## fluorite-type CoSi2 (space group Fm-3m), -3% biaxial strain in the (001) plane
GFN1-xTB (tight binding) results
E(ε) − E(0): 11.41 meV atom⁻¹
mean in-plane stress (negative in compression): -4.045 GPa